First-principles data

V5RuGa2 (P-4m2), Nb substituting for V (site 1 of 2), 1 in 20 by r²SCAN → cell parameter a 4.735 Å, c 4.811 Å, mean dopant–neighbour distance over the 14 closest atoms 2.796 Å, lattice volume change on a per-atom basis 1.382 %
intermetallic Au2InSn, film, in (100) orientation,, about 8 Å thick ({11-20} on the underlying hexagonal axes) by BEEF-vdW → work function φ 4.55 eV
intermetallic TaNi3 (#194) by GGA-PBEsol → N(E) within ~0.4 eV of EF 0.517 states/eV per atom
intermetallic SrMgZn, film, in (001) orientation,, about 8 Å thick (on the ordered crystal's own axes), with Eu for the outermost Sr by GGA-PBEsol (remark: doubtful) → N(E) within ~0.2 eV of EF 1.171 states/eV per atom, spin polarisation near the Fermi level 33.45 %
intermetallic Ba2ScPd4Sn3 (#115), Pd_Sn[0] (5-fold site), 30-atom cell by GAM → N(E) within ~0.4 eV of EF 0.669 states/eV per atom
SiS (#36), 2D sheet, 4 layers by DFT-LDA (remark: doubtful: the cells may differ in a second way, such as a distortion that only some of them made, so their differences needn't come from the stated change) → electron affinity 4.96 eV
YWO4 (C2/c), neutral O vacancy (3-fold site), 24-atom cell by BLYP (remark: doubtful: the average over energy may be far from the value at the Fermi level itself, and can even change the other way) → N(E) within ~0.4 eV of EF 0.270 states/eV per atom
Ba2GeBi2 (#12), (010) slab, 9.2 Å film by HSE → ionization potential (IP) 3.44 eV
Mg2CoAs2O8 (#2) by HSEsol → highest spin magnetic moment among all atomic sites 2.710 μ_B
SnPtO4 (tin platinum oxide) (#12), 2D sheet, 2 layers by rVV10 (remark: doubtful) → average electron effective mass 1.72 m_e
intermetallic RuPtNi2Al4 (#123), Ag_Pt, 1 in 4 by r²SCAN+SOC → N(E) within ~0.4 eV of EF 0.380 states/eV per atom
K2Li3I5 (potassium lithium iodide) (#12), Zn_Li (4-fold site), 1 in 9 by HSE → computed largest eigenvalue gap in the neighborhood of the Fermi level 2.505 eV, computed electronic gap between occupied and empty levels 1.087 eV, total magnetization of the cell 1 μ_B, highest spin magnetic moment among all atomic sites 0.429 μ_B
KCNSe (#14), (010) slab, 3.7 Å film by HSE12 → computed energy gap 4.76 eV
Sc4Pd2AgIn (R-3m), (10-10) surface, 5.5 Å film by r²SCAN → E_surf 1.32 J m⁻²
V2AgO6 (vanadium silver oxide) (#2), (110) slab, 9.9 Å film by r²SCAN → electron affinity 6.51 eV
face-centered cubic Zr, B_i[0], 27-atom cell by MS-PBEl → N(E) within ~0.4 eV of EF 1.337 states/eV per atom
intermetallic Rh4Pt (#87) by PET-OMat-S (machine-learned potential) → heat of formation -0.02 eV per atom
intermetallic Ba5AuAg4 (#123), (110) slab, 5.6 Å film by r²SCAN → E_surf 0.42 J m⁻²
LiMgRh8Zn2Ga4 (#139) by PET-OMAD-S (machine-learned potential) → polycrystalline shear modulus in the Voigt-Reuss-Hill approximation 85.18 GPa, modulus of elasticity (Hill average) 219.6 GPa, highest phonon frequency at q = 0 for the cell used in the calculation 432.2 cm^-1, mixing energy relative to MgRh4ZnGa2 and LiRh4ZnGa2 in the P4/mmm structure -1.601 meV atom⁻¹, Poisson's ratio νH in the Hill approximation 0.289, longitudinal wave velocity of the polycrystalline aggregate 5.375 km s⁻¹
Sb2AsTe2 (#12) by PET-OMat-S (machine-learned potential) (remark: doubtful: it includes the strain energy of another functional's geometry) → heat of formation -0.03 eV per atom
intermetallic BaSr (#227), (110) slab, 10.1 Å film by r²SCAN → E_surf 0.34 J m⁻²
intermetallic BaNi3 (#166), (11-20) slab, 4.1 Å film by r²SCAN → N(E) within ~0.2 eV of EF 0.932 states/eV per atom, spin polarisation near the Fermi level -49.31 %, highest spin magnetic moment among all atomic sites 0.829 μ_B
Ca2PdNi3As4 (P-4m2), neutral Pd-on-Ca antisite, 30-atom cell by r²SCAN → N(E) within ~0.4 eV of EF 0.555 states/eV per atom
SrHf14Si9 (strontium hafnium silicide) (#12), middle pair by r²SCAN (remark: doubtful) → E(pair) − E(isolated defects) 0.051 eV